Within harmonic transition-state theory on r²SCAN+rVV10//rev-vdW-DF2, splitting of chemisorbed SiH₃OCH₃ into adsorbed SiH₂OCH₃ and a hydrogen adatom on Si-terminated TaSi₂(10-12) (remark: the same calculation in rev-vdW-DF2 missed its lab check on barriers) is found to have a log10 k_fwd (s⁻¹) at 200 °C of 12.0, a log10 k_fwd (s⁻¹) at 300 °C of 12.1, a log10 k_fwd (s⁻¹) at 400 °C of 12.1 and a common logarithm of the reaction probability per molecule striking the surface from the gas at 300 °C of 0.0.
Within harmonic transition-state theory on r²SCAN+rVV10//rev-vdW-DF2, the reaction Hdmap* → dmap* + H* on Al/Ni-terminated NiAl(110) (Hdmap: 1-dimethylamino-2-propanol, dmap: 1-dimethylamino-2-propoxide) (remark: the same calculation in rev-vdW-DF2 missed its lab check on barriers) is found to have a log10 k_fwd (s⁻¹) at 200 °C of 10.3, a log10 k_fwd (s⁻¹) at 300 °C of 10.6, a log10 k_fwd (s⁻¹) at 400 °C of 10.8, a 300 °C reverse rate constant per site at unit coverages, log10(k/s⁻¹) of 2.6 and a common logarithm of the reaction probability per molecule striking the surface from the gas at 300 °C of 0.0.
the reaction Ru(chd)(CO)2* → Ru(chd)(CO)* + CO* on Ru/Si-terminated CsCl-type RuSi(110) (chd: 1,3-cyclohexadiene) was studied in harmonic transition-state theory on RPBE//rev-vdW-DF2, where its log10 k_fwd (s⁻¹) at 200 °C equals 11.0, its log10 k_fwd (s⁻¹) at 300 °C equals 11.2, its log10 k_fwd (s⁻¹) at 400 °C equals 11.4 and its 300 °C reverse rate constant per site at unit coverages, log10(k/s⁻¹) equals 4.8.
Si(CH₃)₂* → SiCH₃* + CH₃* on Al-terminated θ-CuAl₂(001) was studied in harmonic transition-state theory on RPBE//rev-vdW-DF2, where its log10 k_fwd (s⁻¹) at 200 °C equals 2.3, its log10 k_fwd (s⁻¹) at 300 °C equals 4.1, its log10 k_fwd (s⁻¹) at 400 °C equals 5.4 and its 300 °C reverse rate constant per site at unit coverages, log10(k/s⁻¹) equals 2.8.
Within harmonic transition-state theory on r²SCAN+rVV10//rev-vdW-DF2, the reaction SiCl2OH* → SiCl2* + OH* on Si-terminated tetragonal MoSi2(112) (remark: the same calculation in rev-vdW-DF2 missed its lab check on barriers) is found to have a log10 k_fwd (s⁻¹) at 200 °C of 11.4, a log10 k_fwd (s⁻¹) at 300 °C of 11.7, a log10 k_fwd (s⁻¹) at 400 °C of 11.8 and a 300 °C reverse rate constant per site at unit coverages, log10(k/s⁻¹) of 9.8.
the decomposition of surface-bound CCCHO to surface-bound CCCO and hydrogen adatom on Ru(10-15) was studied in harmonic transition-state theory on rev-vdW-DF2 (remark: this method missed its lab check on barriers), where its log10 k_fwd (s⁻¹) at 200 °C equals 8.7, its log10 k_fwd (s⁻¹) at 300 °C equals 9.6, its log10 k_fwd (s⁻¹) at 400 °C equals 10.2 and its 300 °C reverse rate constant per site at unit coverages, log10(k/s⁻¹) equals 6.6.
the reaction C2H2* → CHC* + H* on Cu(111) was studied in harmonic transition-state theory on RPBE//rev-vdW-DF2, where its log10 k_fwd (s⁻¹) at 200 °C equals -3.3, its log10 k_fwd (s⁻¹) at 300 °C equals -0.3, its log10 k_fwd (s⁻¹) at 400 °C equals 1.8, its 300 °C reverse rate constant per site at unit coverages, log10(k/s⁻¹) equals 4.4 and its common logarithm of the reaction probability per molecule striking the surface from the gas at 300 °C equals -10.8.
Within harmonic transition-state theory on RPBE//rev-vdW-DF2, CH₃OH* + F* -> CH₃O* + HF* on Mo (110) (remark: a lower minimum lies just before the saddle) is found to have a log10 of the forward rate coefficient in s⁻¹ per surface site at 200 °C, for unit coverages of the reactants of 8.0, a log10 of the forward rate coefficient in s⁻¹ per surface site at 300 °C, for unit coverages of the reactants of 8.9 and a log10 of the forward rate coefficient in s⁻¹ per surface site at 400 °C, for unit coverages of the reactants of 9.5.
Within harmonic transition-state theory on rev-vdW-DF2, TiBr₃* decomposition to TiBr₂* + Br* on the Si termination of C49-TiSi₂(021) in the a < c < b cell setting (remark: this method missed its lab check on barriers; the surface itself rearranges) is found to have a log10 k_fwd (s⁻¹) at 200 °C of 7.9, a log10 k_fwd (s⁻¹) at 300 °C of 8.8 and a log10 k_fwd (s⁻¹) at 400 °C of 9.4.
the reaction SiH2OC(CH3)(CHC(CH3)(O))* → SiHOC(CH3)(CHC(CH3)(O))* + H* on Ni(111) was studied in harmonic transition-state theory on RPBE//rev-vdW-DF2, where its log10 k_fwd (s⁻¹) at 200 °C equals 13.0, its log10 k_fwd (s⁻¹) at 300 °C equals 13.1, its log10 k_fwd (s⁻¹) at 400 °C equals 13.1 and its 300 °C reverse rate constant per site at unit coverages, log10(k/s⁻¹) equals 9.4.
Within harmonic transition-state theory on rev-vdW-DF2, *HCHO → *CH₂ + *O on the Co/Si-terminated CoSi(100) facet (remark: this method missed its lab check on barriers) is found to have a log10 k_fwd (s⁻¹) at 200 °C of 6.1, a log10 k_fwd (s⁻¹) at 300 °C of 7.3, a log10 k_fwd (s⁻¹) at 400 °C of 8.2, a 300 °C reverse rate constant per site at unit coverages, log10(k/s⁻¹) of 3.2 and a common logarithm of the reaction probability per molecule striking the surface from the gas at 300 °C of 0.0.
Within harmonic transition-state theory on r²SCAN+rVV10//rev-vdW-DF2, the reaction CH3N(C)CHCN(CH2)CH3* → CH3N(C)CHCN(CH)CH3* + H* on Co(0001) (remark: the same calculation in rev-vdW-DF2 missed its lab check on barriers; its magnetic state may differ from rev-vdW-DF2's) is found to have a log10 k_fwd (s⁻¹) at 200 °C of 8.6, a log10 k_fwd (s⁻¹) at 300 °C of 9.4 and a log10 k_fwd (s⁻¹) at 400 °C of 10.0.
Within harmonic transition-state theory on RPBE//rev-vdW-DF2, the IrSi(011) surface step from IrCl(CO)₃* + SiI₃* to Ir(CO)₃* + SiClI₃* (terminating layer Si, crystal axes b < a < c) (remark: further bonds break past the saddle) is found to have a log10 of the forward rate coefficient in s⁻¹ per surface site at 200 °C, for unit coverages of the reactants of -3.4, a log10 of the forward rate coefficient in s⁻¹ per surface site at 300 °C, for unit coverages of the reactants of -0.6, a log10 of the forward rate coefficient in s⁻¹ per surface site at 400 °C, for unit coverages of the reactants of 1.3 and a 300 °C reverse rate constant per site at unit coverages, log10(k/s⁻¹) of 8.2.
the reaction Hf(N(CH3)2)(NH)* → Hf(N(CH3)2)* + NH* on Hf/N-terminated HfN(100) was studied in harmonic transition-state theory on optB88-vdW//rev-vdW-DF2 (remark: the same calculation in rev-vdW-DF2 missed its lab check on barriers; the program warned about an electronic state), where its log10 k_fwd (s⁻¹) at 200 °C equals -12.1, its log10 k_fwd (s⁻¹) at 300 °C equals -7.8, its log10 k_fwd (s⁻¹) at 400 °C equals -4.7 and its 300 °C reverse rate constant per site at unit coverages, log10(k/s⁻¹) equals 11.3.
the elementary step Al(Me-AMD)I* → Al(Me-AMD)* + I* over the Al–Sc-terminated (111) surface of Al₃Sc (Me-amd: N,N'-dimethylacetamidinate) was studied in harmonic transition-state theory on r²SCAN+rVV10//rev-vdW-DF2 (remark: the same calculation in rev-vdW-DF2 missed its lab check on barriers), where its log10 k_fwd (s⁻¹) at 200 °C equals 11.5, its log10 k_fwd (s⁻¹) at 300 °C equals 11.7, its log10 k_fwd (s⁻¹) at 400 °C equals 11.8 and its 300 °C reverse rate constant per site at unit coverages, log10(k/s⁻¹) equals 13.1.
Within harmonic transition-state theory on r²SCAN+rVV10//rev-vdW-DF2, the surface reaction CH₃C(C)(CH₃)NH₂_ads → CH₃C(CH₃)NH₂_ads + C_ads over Rh(111) (remark: the same calculation in rev-vdW-DF2 missed its lab check on barriers; the barrier may be too low, as DFT didn't follow the whole path; the slab's lower magnetic state isn't used) is found to have a log10 k_fwd (s⁻¹) at 200 °C of 1.9, a log10 k_fwd (s⁻¹) at 300 °C of 4.1, a log10 k_fwd (s⁻¹) at 400 °C of 5.6 and a 300 °C reverse rate constant per site at unit coverages, log10(k/s⁻¹) of 4.9.
Within harmonic transition-state theory on RPBE//rev-vdW-DF2, the reaction AlCpCl2* → AlCpCl* + Cl* on Al-terminated RuAl(100) is found to have a log10 k_fwd (s⁻¹) at 200 °C of 8.7, a log10 k_fwd (s⁻¹) at 300 °C of 9.4, a log10 k_fwd (s⁻¹) at 400 °C of 9.9, a 300 °C reverse rate constant per site at unit coverages, log10(k/s⁻¹) of 10.8 and a common logarithm of the reaction probability per molecule striking the surface from the gas at 300 °C of 0.0.
Within harmonic transition-state theory on optB88-vdW//rev-vdW-DF2, the reaction Al(CH2CHCH2)(N(CH3)2)* → Al(N(CH3)2)* + CH2CHCH2* on Al/Rh-terminated RhAl(110) (remark: the same calculation in rev-vdW-DF2 missed its lab check on barriers) is found to have a log10 k_fwd (s⁻¹) at 200 °C of 6.6, a log10 k_fwd (s⁻¹) at 300 °C of 8.0, a log10 k_fwd (s⁻¹) at 400 °C of 8.9 and a 300 °C reverse rate constant per site at unit coverages, log10(k/s⁻¹) of 6.5.
the decomposition of surface-bound CH₃OH to surface-bound CH₂OH and hydrogen adatom on Pt(111) was studied in harmonic transition-state theory on r²SCAN+rVV10//rev-vdW-DF2 (remark: the same calculation in rev-vdW-DF2 missed its lab check on barriers), where its log10 k_fwd (s⁻¹) at 200 °C equals 7.5, its log10 k_fwd (s⁻¹) at 300 °C equals 8.4, its log10 k_fwd (s⁻¹) at 400 °C equals 9.1, its 300 °C reverse rate constant per site at unit coverages, log10(k/s⁻¹) equals 4.4 and its common logarithm of the reaction probability per molecule striking the surface from the gas at 300 °C equals -1.5.
Within harmonic transition-state theory on r²SCAN+rVV10//rev-vdW-DF2, Ti(NH₃)F(a) → TiF(a) + NH₃(a), TiN(100), N/Ti termination (remark: the same calculation in rev-vdW-DF2 missed its lab check on barriers) is found to have a log10 k_fwd (s⁻¹) at 200 °C of 6.5, a log10 k_fwd (s⁻¹) at 300 °C of 7.6 and a log10 k_fwd (s⁻¹) at 400 °C of 8.4.
Within harmonic transition-state theory on RPBE//rev-vdW-DF2, the reaction CF4* → CF3* + F* on Ir(211) (remark: the barrier may be too low, as DFT didn't follow the whole path) is found to have a log10 k_fwd (s⁻¹) at 200 °C of -3.2, a log10 k_fwd (s⁻¹) at 300 °C of -0.2, a log10 k_fwd (s⁻¹) at 400 °C of 1.9, a 300 °C reverse rate constant per site at unit coverages, log10(k/s⁻¹) of -5.6 and a common logarithm of the reaction probability per molecule striking the surface from the gas at 300 °C of -15.9.
Within harmonic transition-state theory on RPBE//rev-vdW-DF2, the reaction AlH2(Cp)* → AlH2* + (Cp)* on Al/Ir-terminated IrAl(110) (remark: a bond is so stretched that an adsorbate may be little more than its pieces; the barrier may be far too high, as the path may not begin at the reactant's lowest pose) is found to have a log10 k_fwd (s⁻¹) at 200 °C of -5.0, a log10 k_fwd (s⁻¹) at 300 °C of -1.9, a log10 k_fwd (s⁻¹) at 400 °C of 0.2 and a 300 °C reverse rate constant per site at unit coverages, log10(k/s⁻¹) of -2.4.
splitting of chemisorbed CH₃NH into adsorbed CH₃N and a hydrogen adatom on Al-terminated Al₃Ti(110) was studied in harmonic transition-state theory on r²SCAN+rVV10//rev-vdW-DF2 (remark: the same calculation in rev-vdW-DF2 missed its lab check on barriers), where its log10 k_fwd (s⁻¹) at 200 °C equals 4.9, its log10 k_fwd (s⁻¹) at 300 °C equals 6.3, its log10 k_fwd (s⁻¹) at 400 °C equals 7.3 and its 300 °C reverse rate constant per site at unit coverages, log10(k/s⁻¹) equals 4.7.
Within harmonic transition-state theory on r²SCAN+rVV10//rev-vdW-DF2, SiH₂N(C(CH₃)(NCH₃))(CH₃)* → Me-amd* + SiH₂* on the Si-terminated NiSi₂(111) surface (Me-amd: N,N'-dimethylacetamidinate) (remark: the same calculation in rev-vdW-DF2 missed its lab check on barriers) is found to have a log10 k_fwd (s⁻¹) at 200 °C of 5.0, a log10 k_fwd (s⁻¹) at 300 °C of 6.4, a log10 k_fwd (s⁻¹) at 400 °C of 7.4 and a 300 °C reverse rate constant per site at unit coverages, log10(k/s⁻¹) of 6.9.
Within harmonic transition-state theory on optB88-vdW//rev-vdW-DF2, the elementary step CH₃CH* → CH₃C* + H* on the N-terminated (10-11) surface of ε-phase TaN (remark: the same calculation in rev-vdW-DF2 missed its lab check on barriers) is found to have a log10 k_fwd (s⁻¹) at 200 °C of 10.0, a log10 k_fwd (s⁻¹) at 300 °C of 10.6, a log10 k_fwd (s⁻¹) at 400 °C of 11.0 and a 300 °C reverse rate constant per site at unit coverages, log10(k/s⁻¹) of 3.2.
CH₃C(CH)CH₃* dissociation to CH₃C(C)CH₃* and H* on the Mo/N termination of β-Mo₂N(001) was studied in harmonic transition-state theory on rev-vdW-DF2 (remark: this method missed its lab check on barriers), where its log10 k_fwd (s⁻¹) at 200 °C equals 11.9, its log10 k_fwd (s⁻¹) at 300 °C equals 12.2, its log10 k_fwd (s⁻¹) at 400 °C equals 12.4 and its 300 °C reverse rate constant per site at unit coverages, log10(k/s⁻¹) equals 6.2.